Calculated properties

HSE06 predicts that a Ga dangling bond (backed by three N) with added O near the interface of Si3N4 on the polar faces of GaN (0.6 Å into the GaN from interface 1, the Ga face, (0001), of GaN against Si3N4) (remark: one site in one model; the site was built around H, so may be tight; a lower structure may be missing; the passivant also bonds to other atoms; not checked against measurements) has an Eb vs. free O atom (EF = EV of GaN, positive when bound) of 2.19 eV and an O binding energy relative to the gas-phase atom (positive when bound, EF midway between the VBM and CBM of GaN) of 5.40 eV.